Simulation summary

crystal  space group  system  functional  remark  static k value  observed
RbCsMgBr2Cl2  I4mm  -  DFT (PBEsol)  -  7.1  -
ordered K$_{0.5}$Rb$_{0.5}$GaTe$_{2}$  I422, No. 97  -  DFT (PBEsol)  doubtful  11.4  -
InAsS3Se  P1  -  DFT (PBEsol)  -  12.3  -
anticotunnite Li$_{2}$O  -  under uniaxial strain of +0.5% in the [010] direction  DFT (r2SCAN)  -  13.2  unstrained Li2O (Fm-3m): static permittivity = 6 (at 7-15 GHz, before irradiation, microwave cavity perturbation)